Calculated properties

Formula  System  Functional  Remark  Result
amorphous Ga2O3  O atom (bonded to 3 Ga; 2.89 Å from the defect) (the higher in shift of 2 such) at interstitial H (charge -1; as a hydroxyl; nearest metals Ga at 2.5 Å, Ga at 2.6 Å, Ga at 2.9 Å, Ga at 3.2 Å and Ga at 3.2 Å)  r2SCAN  not checked against measurements; a learned potential made the glass; it may ionize in a larger cell; metals trap two of the electrons; without the cell's charged background, about 0.2 eV higher per unit of positive charge; with the core hole its sign may differ  initial-state O 1s binding-energy shift (relative to its element's mean in the defect-free film) -0.25 eV; initial-state O 1s binding-energy shift (relative to the same atom without the defect) -0.07 eV
amorphous In-Ga oxide (In:Ga = 1:5)  O atom (bonded to 2 In and 1 Ga; 3.30 Å from the defect) at an O vacancy holding two H (charge 0; as two H on metals; the missing O was bonded to 3 Ga; nearest metals Ga at 1.9 Å, Ga at 2.0 Å, Ga at 2.1 Å, Ga at 3.7 Å and Ga at 3.9 Å)  r2SCAN  not checked against measurements; a learned potential made the glass; with the core hole its sign may differ  initial-state O 1s binding-energy shift (relative to its element's mean in the defect-free film) 0.19 eV; initial-state O 1s binding-energy shift (relative to the same atom without the defect) 0.10 eV
a-InGaZnO4 (cooling rate 270 K/ps)  O atom (bonded to 2 In, 1 Ga and 1 Zn; to 2 In and 1 Ga without the defect; 3.73 Å from the defect) at an O vacancy with one H 4.0 Å away (charge +1; as H on metal; the missing O was bonded to 1 In and 2 Zn; the metals nearest to the vacant site are Zn at 1.8 Å, In at 2.2 Å, Zn at 2.3 Å, In at 2.8 Å and Ga at 3.1 Å)  r2SCAN  not checked against measurements; a learned potential made the glass; includes a lasting rearrangement of the glass; without the cell's charged background, about 0.2 eV higher per unit of positive charge; with the core hole its sign may differ  initial-state O 1s binding-energy shift (relative to its element's mean in the defect-free film) -0.06 eV; initial-state O 1s binding-energy shift (relative to the same atom without the defect) 0.14 eV
amorphous indium zinc oxide with an atomic In:Zn ratio of 2:1  O atom (of a hydroxyl; neighbours In at 2.14 Å (which has 5 O), In at 2.24 Å (6 O); H at 0.992 Å; 0.99 Å from the defect) at two interstitial H from a split H2 (charge 0; as one H on metal and a hydroxyl; the metals nearest to either H are Zn at 1.6 Å, Zn at 1.7 Å, In at 2.6 Å, Zn at 2.6 Å and In at 2.6 Å)  r2SCAN  not checked against measurements; a learned potential made the glass; with the core hole its sign may differ  initial-state O 1s binding-energy shift (relative to its element's mean in the defect-free film) 0.57 eV; initial-state O 1s binding-energy shift (relative to the same atom without the defect) 0.83 eV
amorphous indium zinc oxide with an atomic In:Zn ratio of 1:5  O atom (bonded to 1 In and 3 Zn; 3.23 Å from the defect) at an O vacancy holding one H (charge +1; as H on metal; the missing O was bonded to 4 Zn; nearest metals Zn at 1.9 Å, Zn at 2.0 Å, Zn at 2.2 Å, Zn at 2.3 Å and Zn at 2.7 Å)  r2SCAN  not checked against measurements; a learned potential made the glass; without the cell's charged background, about 0.2 eV higher per unit of positive charge; with the core hole its sign may differ  initial-state O 1s binding-energy shift (relative to its element's mean in the defect-free film) 0.28 eV; initial-state O 1s binding-energy shift (relative to the same atom without the defect) 0.07 eV
amorphous indium gallium oxide with an atomic In:Ga ratio of 1:2  O atom (bonded to 3 In and 1 Ga; 3.12 Å from the defect) at interstitial H (charge -1; as H on metal; nearest metals Ga at 1.7 Å, In at 1.9 Å, Ga at 3.0 Å, Ga at 3.3 Å and In at 3.3 Å)  r2SCAN  not checked against measurements; a learned potential made the glass; usually not the lowest form at this charge; without the cell's charged background, about 0.2 eV higher per unit of positive charge; with the core hole its sign may differ  initial-state O 1s binding-energy shift (relative to its element's mean in the defect-free film) -0.03 eV; initial-state O 1s binding-energy shift (relative to the same atom without the defect) -0.05 eV
amorphous gallium zinc oxide with an atomic Ga:Zn ratio of 5:1  O atom (bonded to 2 Ga and 2 Zn; to 2 Ga and 1 Zn without the defect; 3.51 Å from the defect) at an O vacancy holding one H (charge +1; as H on metal; the missing O was bonded to 3 Ga; nearest metals Ga at 1.8 Å, Ga at 1.8 Å, Ga at 2.0 Å, Zn at 2.9 Å and Ga at 3.0 Å)  r2SCAN  not checked against measurements; a learned potential made the glass; without the cell's charged background, about 0.2 eV higher per unit of positive charge; with the core hole its sign may differ  initial-state O 1s binding-energy shift (relative to its element's mean in the defect-free film) -0.67 eV; initial-state O 1s binding-energy shift (relative to the same atom without the defect) -0.04 eV
amorphous indium gallium oxide with an atomic In:Ga ratio of 1:1  O atom (bonded to 2 In and 1 Ga; 2.76 Å from the defect) at interstitial H (charge -1; as a hydroxyl; nearest metals Ga at 2.3 Å, Ga at 2.6 Å, In at 2.6 Å, Ga at 2.7 Å and In at 2.7 Å)  r2SCAN  not checked against measurements; a learned potential made the glass; metals trap two of the electrons, and in HSE06 such forms are almost never as stable as charge +1; includes a lasting rearrangement of the glass; without the cell's charged background, about 0.2 eV higher per unit of positive charge; with the core hole its sign may differ  initial-state O 1s binding-energy shift (relative to its element's mean in the defect-free film) -0.21 eV; initial-state O 1s binding-energy shift (relative to the same atom without the defect) -0.15 eV
amorphous gallium zinc oxide with an atomic Ga:Zn ratio of 1:5  O atom (bonded to 4 Zn; 3.16 Å from the defect) at an O vacancy holding one H (charge +1; as H on metal; the missing O was bonded to 5 Zn; nearest metals Zn at 2.1 Å, Zn at 2.1 Å, Zn at 2.4 Å, Zn at 2.4 Å and Zn at 2.8 Å)  r2SCAN  not checked against measurements; a learned potential made the glass; without the cell's charged background, about 0.2 eV higher per unit of positive charge; with the core hole its sign may differ  initial-state O 1s binding-energy shift (relative to its element's mean in the defect-free film) 0.38 eV; initial-state O 1s binding-energy shift (relative to the same atom without the defect) 0.21 eV
amorphous indium gallium zinc oxide with an atomic ratio of In:Ga:Zn = 1:4:1  O atom (bonded to 1 In and 2 Ga; 3.00 Å from the defect) at an O vacancy (charge 0; the missing O was bonded to 3 Ga; nearest metals Ga at 1.5 Å, Ga at 1.7 Å, Ga at 2.5 Å, Ga at 3.3 Å and Ga at 3.5 Å)  r2SCAN  not checked against measurements; a learned potential made the glass; with the core hole its sign may differ  initial-state O 1s binding-energy shift (relative to its element's mean in the defect-free film) -0.23 eV; initial-state O 1s binding-energy shift (relative to the same atom without the defect) -0.18 eV
amorphous indium gallium oxide with an atomic In:Ga ratio of 2:1  O atom (neighbours Ga at 1.88 Å (which has 5 O), Ga at 1.91 Å (5 O), In at 2.20 Å (6 O), In at 2.46 Å (6 O)), pristine, quenched model 7  r2SCAN  not checked against measurements; a learned potential made the glass  initial-state O 1s binding-energy shift (relative to its element's mean in the defect-free film) -0.33 eV
amorphous In-Zn oxide (In:Zn = 1:3)  O atom (bonded to 1 In and 3 Zn; 3.63 Å from the defect) at an O vacancy (charge +2; the missing O was bonded to 1 In and 3 Zn; nearest metals Zn at 2.1 Å, Zn at 2.1 Å, In at 2.5 Å, Zn at 2.8 Å and In at 3.3 Å)  r2SCAN  not checked against measurements; a learned potential made the glass; without the cell's charged background, about 0.2 eV higher per unit of positive charge; with the core hole its sign may differ  initial-state O 1s binding-energy shift (relative to its element's mean in the defect-free film) 0.26 eV; initial-state O 1s binding-energy shift (relative to the same atom without the defect) 0.04 eV